Calculated properties

ordered AgIn0.5Ga0.5Te2 in I-42m, (001) surface, terminated by half a plane of Ag, with 2 Te beneath, from the bulk band edges by r²SCAN+rVV10 → ionization energy 4.72 eV
Sr2Bi2O2Se3 in C2/m, (010) surface, ending in Se (out of Sr2Bi2O2Se3) over Sr2Bi2O2Se2 (out of Sr2Bi2O2Se3) and Sr2Bi2O2Se3, from the bulk band edges by HSE06 → ionization energy 5.28 eV
wurtzite BeTe in P63mc, (11-20) surface, ending in BeTe over BeTe, from the bulk band edges by HSE06 → ionization energy 5.51 eV
layered perovskite calcium pyroniobate in P2_1, (001) surface, CaO-terminated, with O beneath, from the bulk band edges by r2SCAN → ionization energy 6.55 eV
Rb7Au5O2 in Immm, (101) surface, Au-terminated, with 2 Rb beneath, from the bulk band edges by r2SCAN → ionization energy 3.24 eV
α′H-dicalcium silicate, (010) surface, terminated by half a plane of Ca, with O beneath, from the bulk band edges by r2SCAN → ionization energy 5.24 eV
ZnV3O8 in P1, (1-10) surface, O-terminated, with O and V beneath, from the bulk band edges by r2SCAN → ionization energy 6.16 eV
Bi3FeO6 in Cmc2_1, (010) surface, terminated by 2 O, with O beneath, from the bulk band edges by HSE06 → ionization energy 6.50 eV